a-InZnO (In:Zn = 1:1), O atom (neighbours In at 2.11 Å (which has 5 O), In at 2.13 Å (6 O), In at 2.22 Å (5 O)), melt-quench model no. 4, without defects, 1 eV smearing, energy calibration from the experimental ZnO peak position by r2SCAN with half a core hole (remark: such values missed their lab check; a learned potential made the glass) -> onset energy of the oxygen K-edge NEXAFS spectrum at the 0.25 Mb level 531.09 eV, center of gravity of the O K-edge absorption from 528 to 548 eV 538.10 eV, position of the 1st of 4 absorption peaks at the O K edge 532.8 eV, energy of the 2nd of 4 peaks in the O K-edge XANES 536.1 eV, E_peak (O K-edge absorption, peak 3 of 4) 540.6 eV, energy position of peak 4 of 4 in the O K-edge X-ray absorption near-edge structure 543.7 eV
amorphous In-Ga-Zn oxide (In:Ga:Zn = 2:1:1), O atom (neighbours Zn at 1.98 Å (which has 5 O), In at 2.02 Å (5 O), In at 2.15 Å (6 O); 3.02 Å from the defect) at an O vacancy (charge 0; the missing O was bonded to 2 In and 1 Ga; nearest metals Ga at 1.6 Å, In at 1.9 Å, In at 2.6 Å, Zn at 2.7 Å and Zn at 2.9 Å), 1 eV broadening, energy scale calibrated to ZnO's measured peak by r2SCAN with half a core hole (remark: such values missed their lab check; a learned potential made the glass) -> onset energy of the oxygen K-edge NEXAFS spectrum at the 0.25 Mb level 530.36 eV, center of gravity of the O K-edge absorption from 528 to 548 eV 538.73 eV, position of the 1st of 3 absorption peaks at the O K edge 533.2 eV, energy of the 2nd of 3 peaks in the O K-edge XANES 537.6 eV, E_peak (O K-edge absorption, peak 3 of 3) 542.5 eV
amorphous In-Zn oxide (In:Zn = 1:3), O atom (neighbours Zn at 1.84 Å (which has 3 O), Zn at 1.92 Å (4 O), Zn at 2.01 Å (4 O), Zn at 2.12 Å (5 O); 2.83 Å from the defect) at an O vacancy (charge +2; the missing O was bonded to 2 In and 1 Zn; nearest metals In at 2.3 Å, Zn at 2.3 Å, In at 2.7 Å, Zn at 2.8 Å and Zn at 2.9 Å), 1 eV broadening, energy scale calibrated to ZnO's measured peak by r2SCAN with half a core hole (remark: such values missed their lab check; a learned potential made the glass) -> onset energy of the oxygen K-edge NEXAFS spectrum at the 0.25 Mb level 531.51 eV, center of gravity of the O K-edge absorption from 528 to 548 eV 538.95 eV, position of the 1st of 2 absorption peaks at the O K edge 534.7 eV, energy of the 2nd of 2 peaks in the O K-edge XANES 537.2 eV
a-InGaZnO4 at a low density of 5.53 g/cm³, mean spectrum of 8 random O atoms, melt-quench model no. 2, without defects, 1 eV smearing, energy calibration from the experimental ZnO peak position by r2SCAN with a full core hole (remark: such values missed their lab check; a learned potential made the glass) -> onset energy of the oxygen K-edge NEXAFS spectrum at the 0.25 Mb level 532.02 eV, center of gravity of the O K-edge absorption from 528 to 548 eV 538.63 eV, position of the 1st of 2 absorption peaks at the O K edge 534.2 eV, energy of the 2nd of 2 peaks in the O K-edge XANES 545.0 eV
In-Ga-Zn oxide (amorphous, 2:2:1 metal atomic ratio), O atom (neighbours Ga at 1.83 Å (which has 4 O), Ga at 1.87 Å (4 O), In at 2.32 Å (6 O)), melt-quench model no. 1, without defects, 1 eV smearing, energy calibration from the experimental ZnO peak position by r2SCAN with a full core hole (remark: such values missed their lab check; a learned potential made the glass) -> onset energy of the oxygen K-edge NEXAFS spectrum at the 0.25 Mb level 532.29 eV, center of gravity of the O K-edge absorption from 528 to 548 eV 538.71 eV, position of the 1st of 3 absorption peaks at the O K edge 533.9 eV, energy of the 2nd of 3 peaks in the O K-edge XANES 537.8 eV, E_peak (O K-edge absorption, peak 3 of 3) 545.3 eV
amorphous In-Ga-Zn oxide (In:Ga:Zn = 3:1:2), O atom (neighbours Zn at 1.98 Å (which has 4 O), In at 2.14 Å (6 O), In at 2.23 Å (6 O), In at 2.24 Å (6 O)), defect-free, quenched sample 2, 1 eV broadening, energy scale calibrated to ZnO's measured peak by r2SCAN with a full core hole (remark: such values missed their lab check; a learned potential made the glass) -> onset energy of the oxygen K-edge NEXAFS spectrum at the 0.25 Mb level 531.75 eV, center of gravity of the O K-edge absorption from 528 to 548 eV 538.37 eV, position of the 1st of 4 absorption peaks at the O K edge 533.3 eV, energy of the 2nd of 4 peaks in the O K-edge XANES 536.7 eV, E_peak (O K-edge absorption, peak 3 of 4) 540.1 eV, energy position of peak 4 of 4 in the O K-edge X-ray absorption near-edge structure 546.9 eV
amorphous In-Ga-Zn oxide (In:Ga:Zn = 1:3:2), O atom (neighbours Ga at 1.81 Å (which has 4 O), Zn at 1.96 Å (4 O), In at 2.11 Å (5 O)), defect-free, quenched sample 2, 1 eV broadening, energy scale calibrated to ZnO's measured peak by r2SCAN with a full core hole (remark: such values missed their lab check; a learned potential made the glass) -> onset energy of the oxygen K-edge NEXAFS spectrum at the 0.25 Mb level 532.15 eV, center of gravity of the O K-edge absorption from 528 to 548 eV 538.73 eV, position of the 1st of 3 absorption peaks at the O K edge 534.3 eV, energy of the 2nd of 3 peaks in the O K-edge XANES 536.0 eV, E_peak (O K-edge absorption, peak 3 of 3) 538.0 eV
In2O3 with an amorphous structure, O atom (neighbours In at 2.06 Å (which has 5 O), In at 2.17 Å (5 O), In at 2.23 Å (5 O), In at 2.45 Å (6 O)), melt-quench model no. 2, without defects, 1 eV smearing, energy calibration from the experimental ZnO peak position by r2SCAN with half a core hole (remark: such values missed their lab check; a learned potential made the glass) -> onset energy of the oxygen K-edge NEXAFS spectrum at the 0.25 Mb level 531.27 eV, center of gravity of the O K-edge absorption from 528 to 548 eV 538.22 eV, position of the 1st of 3 absorption peaks at the O K edge 533.3 eV, energy of the 2nd of 3 peaks in the O K-edge XANES 537.2 eV, E_peak (O K-edge absorption, peak 3 of 3) 544.6 eV
In-Ga-Zn oxide (amorphous, 2:1:2 metal atomic ratio), O atom (neighbours Ga at 1.85 Å (which has 4 O), Ga at 1.93 Å (5 O), In at 2.23 Å (5 O); 2.57 Å from the defect) at an O vacancy (charge 0; the missing O was bonded to 1 In, 1 Ga and 1 Zn; nearest metals Zn at 1.7 Å, In at 1.8 Å, Ga at 2.4 Å, Zn at 2.9 Å and In at 3.2 Å), broadened by 1 eV, energy scale aligned to the experimental peak of ZnO by r2SCAN with half a core hole (remark: such values missed their lab check; a learned potential made the glass) -> onset energy of the oxygen K-edge NEXAFS spectrum at the 0.25 Mb level 531.86 eV, center of gravity of the O K-edge absorption from 528 to 548 eV 539.00 eV, position of the 1st of 4 absorption peaks at the O K edge 534.5 eV, energy of the 2nd of 4 peaks in the O K-edge XANES 538.2 eV, E_peak (O K-edge absorption, peak 3 of 4) 541.3 eV, energy position of peak 4 of 4 in the O K-edge X-ray absorption near-edge structure 543.5 eV
Ga2O3 with an amorphous structure, O atom (neighbours Ga at 1.84 Å (which has 4 O), Ga at 1.86 Å (4 O), Ga at 1.91 Å (5 O)), melt-quench model no. 1, without defects, 1 eV smearing, energy calibration from the experimental ZnO peak position by LAK with a full core hole on r2SCAN geometries (remark: such values missed their lab check; a learned potential made the glass) -> onset energy of the oxygen K-edge NEXAFS spectrum at the 0.25 Mb level 532.93 eV, center of gravity of the O K-edge absorption from 528 to 548 eV 538.84 eV, position of the 1st of 2 absorption peaks at the O K edge 535.7 eV, energy of the 2nd of 2 peaks in the O K-edge XANES 539.3 eV
amorphous In-Ga-Zn oxide (In:Ga:Zn = 1:1:2), O atom (of a hydroxyl; neighbours Zn at 2.01 Å (which has 4 O), Zn at 2.08 Å (5 O), In at 2.36 Å (6 O); H at 0.970 Å; 0.97 Å from the defect) at interstitial H (charge +1; as a hydroxyl; nearest metals Zn at 2.4 Å, Zn at 2.6 Å, Zn at 2.9 Å, In at 2.9 Å and In at 3.4 Å), 1 eV broadening, energy scale calibrated to ZnO's measured peak by LAK with a full core hole on r2SCAN geometries (remark: such values missed their lab check; a learned potential made the glass) -> onset energy of the oxygen K-edge NEXAFS spectrum at the 0.25 Mb level 532.78 eV, center of gravity of the O K-edge absorption from 528 to 548 eV 539.21 eV, position of the 1st of 3 absorption peaks at the O K edge 535.7 eV, energy of the 2nd of 3 peaks in the O K-edge XANES 542.4 eV, E_peak (O K-edge absorption, peak 3 of 3) 546.2 eV
In-Ga-Zn oxide (amorphous, 5:1:3 metal atomic ratio), O atom (of a hydroxyl; neighbours Zn at 1.96 Å (which has 4 O), In at 2.20 Å (6 O), In at 2.63 Å (6 O); H at 0.997 Å; 1.0 Å from the defect) at interstitial H (charge +1; as a hydroxyl; nearest metals Zn at 2.4 Å, In at 2.5 Å, In at 2.8 Å, In at 3.0 Å and In at 3.1 Å), broadened by 1 eV, energy scale aligned to the experimental peak of ZnO by r2SCAN with a full core hole (remark: such values missed their lab check; a learned potential made the glass) -> onset energy of the oxygen K-edge NEXAFS spectrum at the 0.25 Mb level 533.24 eV, center of gravity of the O K-edge absorption from 528 to 548 eV 539.33 eV, O K-edge NEXAFS peak energy (sole peak) 538.7 eV
In-Ga-Zn oxide (amorphous, 4:1:1 metal atomic ratio), O atom (neighbours Zn at 1.97 Å (which has 4 O), Zn at 2.08 Å (5 O), In at 2.12 Å (5 O), In at 2.21 Å (6 O)), melt-quench model no. 4, without defects, 1 eV smearing, energy calibration from the experimental ZnO peak position by r2SCAN with a full core hole (remark: such values missed their lab check; a learned potential made the glass) -> onset energy of the oxygen K-edge NEXAFS spectrum at the 0.25 Mb level 531.93 eV, center of gravity of the O K-edge absorption from 528 to 548 eV 538.16 eV, position of the 1st of 2 absorption peaks at the O K edge 533.9 eV, energy of the 2nd of 2 peaks in the O K-edge XANES 538.1 eV
In-Ga-Zn oxide (amorphous, 1:3:6 metal atomic ratio), O atom (neighbours Ga at 1.85 Å (which has 4 O), Zn at 1.90 Å (4 O), Ga at 1.90 Å (4 O)), melt-quench model no. 4, without defects, 1 eV smearing, energy calibration from the experimental ZnO peak position by r2SCAN with half a core hole (remark: such values missed their lab check; a learned potential made the glass) -> onset energy of the oxygen K-edge NEXAFS spectrum at the 0.25 Mb level 532.63 eV, center of gravity of the O K-edge absorption from 528 to 548 eV 539.18 eV, O K-edge NEXAFS peak energy (sole peak) 536.8 eV
amorphous In-Ga-Zn oxide (In:Ga:Zn = 10:1:1), O atom (neighbours In at 2.07 Å (which has 6 O), In at 2.12 Å (6 O), In at 2.21 Å (6 O), Zn at 2.30 Å (5 O)), defect-free, quenched sample 3, 1 eV broadening, energy scale calibrated to ZnO's measured peak by r2SCAN with a full core hole (remark: such values missed their lab check; a learned potential made the glass) -> onset energy of the oxygen K-edge NEXAFS spectrum at the 0.25 Mb level 531.29 eV, center of gravity of the O K-edge absorption from 528 to 548 eV 538.29 eV, position of the 1st of 2 absorption peaks at the O K edge 532.9 eV, energy of the 2nd of 2 peaks in the O K-edge XANES 539.9 eV
In-Ga-Zn oxide (amorphous, 5:1:6 metal atomic ratio), O atom (neighbours Zn at 1.95 Å (which has 4 O), Zn at 1.96 Å (4 O), Zn at 1.98 Å (4 O), In at 2.30 Å (5 O)), melt-quench model no. 4, without defects, 1 eV smearing, energy calibration from the experimental ZnO peak position by r2SCAN with half a core hole (remark: such values missed their lab check; a learned potential made the glass) -> onset energy of the oxygen K-edge NEXAFS spectrum at the 0.25 Mb level 531.96 eV, center of gravity of the O K-edge absorption from 528 to 548 eV 538.53 eV, position of the 1st of 2 absorption peaks at the O K edge 535.9 eV, energy of the 2nd of 2 peaks in the O K-edge XANES 544.7 eV
amorphous In-Ga oxide (In:Ga = 1:1), mean spectrum of 8 random O atoms, defect-free, quenched sample 1, 1 eV broadening, energy scale calibrated to ZnO's measured peak by r2SCAN with a full core hole (remark: such values missed their lab check; a learned potential made the glass) -> onset energy of the oxygen K-edge NEXAFS spectrum at the 0.25 Mb level 531.62 eV, center of gravity of the O K-edge absorption from 528 to 548 eV 538.56 eV, position of the 1st of 2 absorption peaks at the O K edge 534.5 eV, energy of the 2nd of 2 peaks in the O K-edge XANES 538.3 eV
In-Ga-Zn oxide (amorphous, 1:2:1 metal atomic ratio), O atom (neighbours Ga at 1.83 Å (which has 4 O), Ga at 1.86 Å (5 O), In at 2.13 Å (5 O)), melt-quench model no. 3, without defects, 1 eV smearing, energy calibration from the experimental ZnO peak position by r2SCAN with half a core hole (remark: such values missed their lab check; a learned potential made the glass) -> onset energy of the oxygen K-edge NEXAFS spectrum at the 0.25 Mb level 532.92 eV, center of gravity of the O K-edge absorption from 528 to 548 eV 539.19 eV, position of the 1st of 2 absorption peaks at the O K edge 535.3 eV, energy of the 2nd of 2 peaks in the O K-edge XANES 538.1 eV
In-Ga-Zn oxide (amorphous, 4:2:3 metal atomic ratio), O atom (neighbours Ga at 1.96 Å (which has 5 O), Ga at 2.10 Å (5 O), In at 2.22 Å (6 O)), melt-quench model no. 1, without defects, 1 eV smearing, energy calibration from the experimental ZnO peak position by r2SCAN with a full core hole (remark: such values missed their lab check; a learned potential made the glass) -> onset energy of the oxygen K-edge NEXAFS spectrum at the 0.25 Mb level 531.82 eV, center of gravity of the O K-edge absorption from 528 to 548 eV 538.43 eV, position of the 1st of 2 absorption peaks at the O K edge 533.5 eV, energy of the 2nd of 2 peaks in the O K-edge XANES 539.3 eV
a-InGaO (In:Ga = 3:1), O atom (neighbours In at 2.00 Å (which has 5 O), In at 2.07 Å (5 O), In at 2.10 Å (6 O)), melt-quench model no. 2, without defects, 1 eV smearing, energy calibration from the experimental ZnO peak position by r2SCAN with half a core hole (remark: such values missed their lab check; a learned potential made the glass) -> onset energy of the oxygen K-edge NEXAFS spectrum at the 0.25 Mb level 531.78 eV, center of gravity of the O K-edge absorption from 528 to 548 eV 538.25 eV, position of the 1st of 2 absorption peaks at the O K edge 533.4 eV, energy of the 2nd of 2 peaks in the O K-edge XANES 537.7 eV